Calculated properties

orthorhombic zirconium disilicide (space group Cmcm), cleavage fracture on (010) planes, C49 structure, axes c < a < b, a cut that shares one atomic plane's atoms between the two sides, with Si outermost on both sides; PBEsol on rescaled r²SCAN geometries (remark: not checked against measurements); relaxed work of separation W_sep in the 1×1 surface cell (both surfaces combined) 4.00 J/m2
amorphous InGaZnO4 (cooled at 3 K/ps), 24 Zn atoms, defect-free, quenched sample 6; LAK on r²SCAN geometries (remark: such values missed their lab check; a learned potential made the glass); absolute zinc-67 quadrupolar coupling C_Q averaged over all zinc atoms 21.4 MHz; average magnitude of C_Q(⁶⁷Zn) for the 16 Zn atoms bonded to 4 O 21.4 MHz; average magnitude of C_Q(⁶⁷Zn) for the 7 Zn atoms bonded to 5 O 16.6 MHz
cubic Al₄Sb₃As (space group P-43m), interstitial Si atom (Siᵢ), atomically ordered alloy; DFT-HSE06 (remark: a lower state may be missing; a further charge may be stable; this method missed its lab check); highest stable charge state 2 e
zinc blende boron nitride, vacancy–C complex (VB–CB), charge -2, Cs symmetry, atom: the defect's C, with 4 N as neighbours; RPBE at r²SCAN's lattice; ωE (stiffest axis, all other atoms clamped) 1031 cm^-1
orthorhombic hafnia (space group Pca2₁), H–La complex (Hᵢ–La_{Hf}), charge -1, spin 1/2, about C1 symmetry, nucleus: O with 4 Hf at 2.10 to 2.29 Å and 1 H at 2.22 Å, 2.22 Å from the atom with the most spin; DFT-HSE06 (remark: this charge is never the stable one; the electron may be partly the host's own); ¹⁷O principal hyperfine coupling constant (smallest in magnitude) -24.9 MHz; principal component of A(¹⁷O) with the second-largest magnitude -25.0 MHz; ¹⁷O HFC principal value Aii (greatest in magnitude) -48.2 MHz; core correction A1c to the ¹⁷O Fermi-contact hyperfine coupling 5.84 MHz
a-Ga-Zn-O (cation ratio Ga:Zn = 5:1), O atom (bonded to 3 Ga; 3.38 Å from the defect) at interstitial H (charge -1; as a hydroxyl; nearest metals Zn at 2.5 Å, Ga at 2.5 Å, Zn at 2.6 Å, Ga at 2.8 Å and Ga at 3.0 Å); DFT-r2SCAN (remark: such values missed their lab check; a learned potential made the glass; metals trap two of the electrons); electric quadrupole coupling constant C_Q of the O-17 nucleus 5.90 MHz; quadrupolar asymmetry parameter ηQ 0.13
ligand-exchange pathway from Sn(CH₃)₄ + Si₂H₆ to SnH(CH₃)₃ + CH₃SiH₂SiH₃ in the gas phase; PBE0-D3(BJ)//ωB97X-D3(BJ) (remark: not checked against measurements); enthalpy of reaction at 298 K -16.0 kJ mol⁻¹
reactant complex of the gas-phase abstraction Ru(EtCp)2 + F → Ru(cyclo[C(CHCH3)CHCHCHCH])(EtCp) + HF, doublet state; ωB97X-D3(BJ); entropy change from the isolated reactants at 298 K and 1 bar -112.3 J/(mol K); length of the additional Ru-F bond between the two reactants 2.26 Å; Mayer bond order (MBO) of the additional Ru–F bond linking the reactants 0.43; Hirshfeld group charge Q of the atoms originating from the first reactant 0.40 e; spin density summed over the first reactant's atoms 0.80
p(2×2) asymmetric-dimer reconstruction of clean Ge(100), N atom (bonded to 2 C and Si, and to Ge of the surface; one of 2 alike) of intact adsorbed SiH(NMe2)3, adsorbed at a surface density of 0.78 × 10¹⁴ per cm²; PBEsol ΔSCF on r²SCAN+rVV10 geometries (remark: not checked against measurements); N 1s CLS (ref.: N bonded to 2 C and Si in SiH(NMe2)3 gas) 1.19 eV
thermal atomic layer deposition of Mo on the (111) face of molybdenum from bis(η6-ethylbenzene)molybdenum(0) and then O₃, doses: 10 Pa for 2 s then 100 Pa for 10 s, with 5 s purges, PhEt: ethylbenzene; a mean-field microkinetic model on rev-vdW-DF2 (worse than guessing on published processes) (remark: this model missed its lab check; the growth of metal is probably false, as such processes give oxides; the precursor already loosens a ligand as it lands; the model has no sink for the precursor's carbon, so any that stays limits growth; saturation is unsure, as dense layers rebuild the surface; by-products leave only because the model's crowding weakens their binding; self-limited growth; growth that counts as self-limited may still rise with the dose); net areal density of Mo atoms added per cycle at 400 °C 11 atoms/nm²
reaction Ta((CH3)3CN)(N(CH3)2)(NH3)* → Ta((CH3)3CN)(N(CH3)2)(NH2)* + H* on N-terminated ε-TaN(10-11); r²SCAN+rVV10//rev-vdW-DF2 (remark: the same calculation in rev-vdW-DF2 missed its lab check); reaction barrier measured from the adsorbed reactant 0.52 eV
a Ga dangling bond (backed by three N) with added SH near the interface of Al2SiO5 on GaN(0001), 0.8 Å into the GaN from interface 1, the Ga face, (0001), of GaN against Al2SiO5; HISS (remark: one site in one model; shallow levels aren't counted; a lower structure may be missing; the passivant also bonds to other atoms; a nearby site is lower; a lower state of another sort isn't counted; includes a wider rearrangement of the stack; its depth differs with its charge); stable charge state q at EF = EV (GaN) 2 e; stable charge state for the Fermi level at the GaN conduction band minimum 0.00 e
reaction Hf(CH3O)(MeCp)2(NH2)* + H* → Hf(MeCp)2(NH2)* + CH3OH* on Hf/N-terminated HfN(100); r²SCAN+rVV10//rev-vdW-DF2 (remark: this method puts whole depositions too far uphill); ΔEr (each adsorbed species calculated separately) 2.05 eV
isolated Ru adatom on a 1T-PtSe₂ monolayer; rev-vdW-DF2 (remark: the same calculation in r2SCAN+rVV10 missed its lab check on metal adatoms); energy of adsorption from the free atom (negative for stable adsorption) -3.500 eV
reaction AlCpCl* → AlCl* + (Cp)* on Al-terminated NiAl(100); optB88-vdW//rev-vdW-DF2 (remark: the same calculation in rev-vdW-DF2 missed its lab check; an adsorbate's ring lies on the surface, and has nearly left its metal); reaction barrier measured from the adsorbed reactant 1.05 eV
reaction NiCp(NO)* → Ni(NO)* + (Cp)* on Ni/Si-terminated NiSi(111) precovered with 1.9 (Cp) per nm², surface cell area 1.54 nm²; rev-vdW-DF2 (remark: this method missed its lab check on clean surfaces' barriers; the surface itself rearranges; only an estimate, as no saddle converged; the clean surface's cell may differ in width); transition-state energy relative to that on the clean surface, both referenced to the gas phase 0.51 eV
hexagonal vanadium mononitride (space group P-6m2), Os diffusion by exchange with a vacancy, on the N sublattice, in a pair with one N vacancy; PBEsol on r²SCAN geometries (remark: not checked against measurements; the host rearranges differently round the pair and the lone vacancy); binding energy of the solute–vacancy pair (positive values mean binding) 1.99 eV
SiO₂/Si(001) (biaxial strain: 1.5%, compressive), Si atom (bonded to 1 H at 1.47 Å, 1 O at 1.65 Å and 2 Si at 2.28 to 2.31 Å; bonded to the added O; 1.2 Å into the Si from the interface) at interstitial O (charge 0; 0.1 Å into the Si from the interface) in a stack; r²SCAN ΔSCF on HSE06 geometries (remark: atoms' shifts narrowly missed their lab check; one small model of the interface; the frozen core made Si's shifts 12% too large in test molecules); Si 2p CLS vs. the average BE inside defect-free Si 0.88 eV
rhombohedral BTO (space group R3m), interstitial Co atom (Coᵢ), μi = μi(pure element) for every species; DFT-HSE06 (remark: a lower state may be missing; an unsure finite-size correction; a hybrid suits this metal reservoir poorly; not checked against measurements); formation energy at the VBM for charge state +5 -5.33 eV
an extra Mn atom in porous organosilicate glass (SiCOH) with two methyl groups to three Si, charge 0, mean over cells' lowest sites; DFT-r2SCAN (remark: the glass is a bond-switching model); Bader partial charge of manganese 1.20 e; total magnetisation 5 μB
amorphous In₃GaZn₂O₈ capped with amorphous Al₂O₃, O atom (bonded to 2 Zn at 1.92 to 2.20 Å and 2 In at 2.19 Å; 2.5 Å from the defect's centre; 3.2 Å into the amorphous In3GaZn2O8 from the interface) at an O vacancy (charge +2; 5.2 Å into the amorphous In3GaZn2O8 from the interface) in a stack; HSE06 ΔSCF (remark: atoms' shifts narrowly missed their lab check; one small model of the interface; includes a wider rearrangement of the stack); O 1s binding energy shift with respect to the same atom without the defect 0.73 eV
strontium-doped Hf₀.₅Zr₀.₅O₂ in the polar Pca2_1 phase, Sr on 6.25% of cation sites with compensating V_O on 3.12% of O sites, coherently strained (001) film, +2% biaxial, disorder represented by one Hf₁₅Zr₁₅Sr₂O₆₂ quasirandom cell, single ferroelectric domain, 1-axis long, 3-axis parallel to the fluorite-referenced polarization; DFT (LDA) (remark: not checked against measurements); d33,f along the film normal -6.26 pm/V
the gas-phase dissociative ionization e⁻ + Sn(tBu)(NMe2)2 → Sn(tBu)(NMe2) + NMe2⁺ (rearranged) + 2 e⁻; B2GP-PLYP-D3(BJ)//ωB97X-D3(BJ) (remark: not checked against measurements); thermodynamic energy threshold E_thr at 0 K 6.90 eV
single He atom on free-standing single-layer 1H-MoSe₂ with a monovacancy in the upper Se plane, at the TS for diffusion through the layer; r²SCAN+rVV10; highest harmonic wavenumber of the guest with the sheet frozen 846 cm^-1; guest harmonic frequency ω (mode 2 in descending order, sheet held rigid) 645 cm^-1; imaginary vibrational frequency along the pathway with the membrane atoms frozen 332 cm^-1